DFT results

harmonic transition-state theory on rev-vdW-DF2 predicts that CH₃NC(CH₃)NCH₂ loss from surface-bound Co(CH₃NC(CH₃)NCH₂), with both fragments remaining adsorbed, on Co/Si-terminated CoSi(100) (remark: this method missed its lab check on barriers) has a log10 of the forward rate coefficient in s⁻¹ at 200 °C of 4.1, a log10 of the forward rate coefficient in s⁻¹ at 300 °C of 5.5, a log10 of the forward rate coefficient in s⁻¹ at 400 °C of 6.5 and a log₁₀(k_−1/s⁻¹), reverse step, per site with θ = 1 for each reacting adsorbate, T = 300 °C of 7.7. harmonic transition-state theory on r²SCAN+rVV10//rev-vdW-DF2 gives the conversion of surface-bound WOF₄ and AlH₂ into surface-bound WOF₃ and AlH₂F on W(110) (remark: the same calculation in rev-vdW-DF2 missed its lab check on barriers) a log10 k_fwd (s⁻¹ per site, unit coverages) at 200 °C of 8.9, a log10 k_fwd (s⁻¹ per site, unit coverages) at 300 °C of 9.4, a log10 k_fwd (s⁻¹ per site, unit coverages) at 400 °C of 9.8 and a log₁₀(k_−1/s⁻¹), reverse step, per site with θ = 1 for each reacting adsorbate, T = 300 °C of -6.7. harmonic transition-state theory on RPBE//rev-vdW-DF2 gives Al(CH₃CH(CH₂)CH₃)* decomposition to Al* and CH₃CH(CH₂)CH₃* on aluminum-terminated RuAl(100) a log10 of the forward rate coefficient in s⁻¹ at 200 °C of 10.1, a log10 of the forward rate coefficient in s⁻¹ at 300 °C of 10.5, a log10 of the forward rate coefficient in s⁻¹ at 400 °C of 10.8 and a log₁₀(k_−1/s⁻¹), reverse step, per site with θ = 1 for each reacting adsorbate, T = 300 °C of 7.5. harmonic transition-state theory on optB88-vdW//rev-vdW-DF2 gives *Al(CH₃)₂Cl + *TaBr₅ → *Al(CH₃)₂BrCl + *TaBr₄ on Al-terminated Al₃Ta(110) (remark: the same calculation in rev-vdW-DF2 missed its lab check on barriers; further bonds break past the saddle) a log10 k_fwd (s⁻¹ per site, unit coverages) at 200 °C of 3.8, a log10 k_fwd (s⁻¹ per site, unit coverages) at 300 °C of 5.3, a log10 k_fwd (s⁻¹ per site, unit coverages) at 400 °C of 6.3 and a log₁₀(k_−1/s⁻¹), reverse step, per site with θ = 1 for each reacting adsorbate, T = 300 °C of -4.3. harmonic transition-state theory on optB88-vdW//rev-vdW-DF2 predicts that the reaction Ru(PhEt)* → Ru* + PhEt* on Ru(10-15) (PhEt: ethylbenzene) (remark: the same calculation in rev-vdW-DF2 missed its lab check on barriers; the barrier may be too low, as DFT didn't follow the whole path) has a log10 of the forward rate coefficient in s⁻¹ at 200 °C of 3.4, a log10 of the forward rate coefficient in s⁻¹ at 300 °C of 5.0, a log10 of the forward rate coefficient in s⁻¹ at 400 °C of 6.2 and a log₁₀(k_−1/s⁻¹), reverse step, per site with θ = 1 for each reacting adsorbate, T = 300 °C of 6.5. harmonic transition-state theory on optB88-vdW//rev-vdW-DF2 gives the reaction CH2CO* → CH2C* + O* on Pt(111) (remark: the same calculation in rev-vdW-DF2 missed its lab check on barriers) a log10 of the forward rate coefficient in s⁻¹ at 200 °C of -11.8, a log10 of the forward rate coefficient in s⁻¹ at 300 °C of -7.6, a log10 of the forward rate coefficient in s⁻¹ at 400 °C of -4.7, a log₁₀(k_−1/s⁻¹), reverse step, per site with θ = 1 for each reacting adsorbate, T = 300 °C of -0.2 and a log10 of the probability of reaction per surface impingement from the gas at 300 °C of -9.6. harmonic transition-state theory on optB88-vdW//rev-vdW-DF2 predicts that surface decomposition of CH₃CHCH* to CH₂CHCH* + H* on the Si termination of NiSi₂(111) (remark: the same calculation in rev-vdW-DF2 missed its lab check on barriers) has a log10 of the forward rate coefficient in s⁻¹ at 200 °C of 1.4, a log10 of the forward rate coefficient in s⁻¹ at 300 °C of 3.2, a log10 of the forward rate coefficient in s⁻¹ at 400 °C of 4.5 and a log₁₀(k_−1/s⁻¹), reverse step, per site with θ = 1 for each reacting adsorbate, T = 300 °C of 4.2. harmonic transition-state theory on optB88-vdW//rev-vdW-DF2 predicts that the surface reaction CH₃CO* → CH₂CO* + H* on the Si-terminated IrSi(011) surface (axes b < a < c) (remark: the same calculation in rev-vdW-DF2 missed its lab check on barriers) has a log10 of the forward rate coefficient in s⁻¹ at 200 °C of 1.0, a log10 of the forward rate coefficient in s⁻¹ at 300 °C of 3.0, a log10 of the forward rate coefficient in s⁻¹ at 400 °C of 4.4 and a log₁₀(k_−1/s⁻¹), reverse step, per site with θ = 1 for each reacting adsorbate, T = 300 °C of 6.6. harmonic transition-state theory on r²SCAN+rVV10//rev-vdW-DF2 predicts that the reaction Mo((CH3)3CN)2(N(CH3)2)2* → Mo((CH3)3CN)2(CH3NCH2)(N(CH3)2)* + H* on Mo/N-terminated β-Mo2N(001) (remark: the same calculation in rev-vdW-DF2 missed its lab check on barriers; the program warned about an electronic state) has a log10 of the forward rate coefficient in s⁻¹ at 200 °C of 5.0, a log10 of the forward rate coefficient in s⁻¹ at 300 °C of 6.4, a log10 of the forward rate coefficient in s⁻¹ at 400 °C of 7.3, a log₁₀(k_−1/s⁻¹), reverse step, per site with θ = 1 for each reacting adsorbate, T = 300 °C of 4.3 and a log10 of the probability of reaction per surface impingement from the gas at 300 °C of 0.0. harmonic transition-state theory on optB88-vdW//rev-vdW-DF2 predicts that *CHCHCHCCHC → *CCHCHCCHC + *H over Rh(111) (remark: the same calculation in rev-vdW-DF2 missed its lab check on barriers) has a log10 of the forward rate coefficient in s⁻¹ at 200 °C of 10.1, a log10 of the forward rate coefficient in s⁻¹ at 300 °C of 10.6, a log10 of the forward rate coefficient in s⁻¹ at 400 °C of 11.0 and a log₁₀(k_−1/s⁻¹), reverse step, per site with θ = 1 for each reacting adsorbate, T = 300 °C of 7.9. harmonic transition-state theory on rev-vdW-DF2 predicts that the reaction AlH2(dmap)* → AlH(dmap)* + H* on Al/Ni-terminated NiAl(110) (dmap: 1-dimethylamino-2-propoxide) (remark: this method missed its lab check on barriers) has a log10 of the forward rate coefficient in s⁻¹ at 200 °C of 11.8, a log10 of the forward rate coefficient in s⁻¹ at 300 °C of 12.0, a log10 of the forward rate coefficient in s⁻¹ at 400 °C of 12.1, a log₁₀(k_−1/s⁻¹), reverse step, per site with θ = 1 for each reacting adsorbate, T = 300 °C of 10.0 and a log10 of the probability of reaction per surface impingement from the gas at 300 °C of 0.0. harmonic transition-state theory on RPBE//rev-vdW-DF2 gives the decomposition Al(C₂H₅)Br₂* → Al(C₂H₅)Br* + Br* over Al-terminated γ-TiAl(110) a log10 of the forward rate coefficient in s⁻¹ at 200 °C of 11.5, a log10 of the forward rate coefficient in s⁻¹ at 300 °C of 11.7, a log10 of the forward rate coefficient in s⁻¹ at 400 °C of 11.8, a log₁₀(k_−1/s⁻¹), reverse step, per site with θ = 1 for each reacting adsorbate, T = 300 °C of 11.2 and a log10 of the probability of reaction per surface impingement from the gas at 300 °C of 0.0.